First-principles data

r2SCAN predicts that La$_{3}$YO$_{6}$ (space group R$\bar{3}$) has a cell volume per atom of 17.5 Å³ per atom.
a learned potential predicts that Li2Pt5Al (space group Pbam) has a MLIP-relaxed energy of the most stable alternative polymorph from a structure search relative to the MLIP-relaxed crystal of -12 meV atom⁻¹.
r2SCAN gives lithium superoxide (space group Cccm) a magnetization M of 0.00 μ_B/atom.
r²SCAN+U gives CdNiO$_{2}$ (space group R$\bar{3}$m) a maximum atomic magnetic moment μ$_{max}$ of 1.70 μB, a saturation magnetization of 0.00 T and a FM stabilisation energy against the most favourable competing order of -5.3 meV per magnetic atom.
HSE06 gives YAu$_{2}$O$_{4}$ (space group C2/c) a computed electronic band gap of 1.87 eV.
r2SCAN predicts that K$_{2}$VO(SeO$_{4}$)$_{2}$ (space group Cc) (remark: the magnetic order is undecided) has a magnetization M of 0.07 μ_B/atom.
r²SCAN+rVV10 gives RhZrTe$_{4}$ (space group P$\bar{3}$m1) a magnetization M of 0.00 μ_B/atom.
r²SCAN+rVV10 predicts that RuSF$_{2}$ (space group R$\bar{3}$m) has a computed direct gap E$_{g}$^dir of 2.19 eV.
r²SCAN+U+rVV10 predicts that LiCoRh$_{2}$F$_{12}$ (space group R$\bar{3}$) has a D$_{calc}$ of 4.49 g cm⁻³, a signed distance to the hull of all other phases (positive above) of 4 meV atom⁻¹ and a N(E$_{F}$) of 0.44 per eV per atom.
r²SCAN+rVV10 gives Mn2PdBi2 (space group P3m1) a maximum atomic magnetic moment μ$_{max}$ of 4.17 μB, a saturation magnetization of 0.46 T, a magnitude of the spin polarisation P at the Fermi energy of 6 % and a FM stabilisation energy against the most favourable competing order of -8 meV per magnetic atom.
r²SCAN+U with independent particles and HSE06's gap, where absorption reaches 1 per μm gives MoAsO$_{4}$ (space group P2$_{1}$/c) (gap: HSE06, wavelength: 490, thickness: 500) (remark: by direct transitions alone, 0.30 eV above the indirect gap) a photon energy at which the absorption coefficient reaches 1 μm⁻¹ of 2.29 eV.
r2SCAN gives MoCoPt$_{2}$ (space group P6$_{3}$/mmc) a cell volume per atom of 15.1 Å³ per atom.